Calculated properties

## near-interface Ga dangling bond with three N back-bonds at SiO2 on both polar faces of GaN, 0.7 Å into the GaN from interface 1, the Ga face, (0001), of GaN against SiO2, total charge 0, reaction: among the atoms of Ga• + HCl, a step that breaks O-H and forms Ga-Cl
r2SCAN+rVV10 results
remark: one path at one site in one model; a more direct path may be much lower; a doubtful saddle; no saddle lies above both ends; not checked against measurements
energy of the transition state with respect to the neutral dangling bond plus free HCl: 0.20 eV

## Si•(O₂Si) dangling bond near the Si(001)/SiO2 boundary in interface model 2, 0.9 Å into the amorphous SiO2 from interface 1, total charge 0, reaction: Si• + HCl → Si-Cl + H
HSE06 results
remark: one path at one site in one model; a route with other bond changes is lower; not checked against measurements
energy of the transition state with respect to the neutral dangling bond plus free HCl: 0.78 eV

## near-interface Si dangling bond with three O neighbours in SiO2 on the polar 4H-SiC surfaces, 4.6 Å into the amorphous SiO2 from interface 1, the Si face, (0001), of 4H-SiC against SiO2, total charge 0, reaction: Si• + HCl → Si-Cl + H
HSE06 results
remark: one path at one site in one model; a higher saddle may be missing; not checked against measurements
energy of the transition state with respect to the neutral dangling bond plus free HCl: 0.62 eV